Simulation summary

diamond cubic Si (Fd-3m), substitutional Ge complexed with the Co interstitial, charge +1, spin 1, about C2v symmetry, nucleus: Si with 4 Si at 2.36 to 2.39 Å and 1 Co at 2.75 Å, 2.75 Å from the atom with the most spin, mean of 4 alike; PBEsol on HSE06 geometries; net spin on the atom (in its Voronoi cell) 0.012 electrons
4H-SiC, B interstitial, 4H polytype, charge 0, spin 1/2, about Cs symmetry, nucleus: Si with 4 C at 1.86 to 1.90 Å, 4.38 Å from the atom with the most spin, mean of 2 alike; PBEsol on HSE06 geometries (remark: this charge is never the stable one); net spin on the atom (in its Voronoi cell) 0.009 electrons
α-quartz SiO2, Si-site Al complexed with O-site N, charge +1, spin 1/2, about C1 symmetry, nucleus: Si with 4 O at 1.58 to 1.73 Å, 2.84 Å from the atom with the most spin; DD-PBE0 on HSE06 geometries; net spin on the atom (in its Voronoi cell) 0.003 electrons
beta-Si3N4 (P63/m), Si-site Mn, charge +1, spin 1, about Cs symmetry, nucleus: Mn with 4 N at 1.74 to 1.78 Å, part of the defect and with the most spin; HSE06 hybrid DFT; net spin on the atom (in its Voronoi cell) 2.029 electrons; net s spin on the atom (in its PAW sphere) 0.012 electrons; net p spin on the atom (in its PAW sphere) 0.008 electrons; net d spin on the atom (in its PAW sphere) 1.987 electrons
baddeleyite-type HfO2, interstitial O complexed with interstitial O, charge +1, spin 1/2, about C1 symmetry, nucleus: Hf with 8 O at 2.08 to 2.26 Å, 2.21 Å from the atom with the most spin; r2SCAN on HSE06 geometries; net spin on the atom (in its Voronoi cell) -0.010 electrons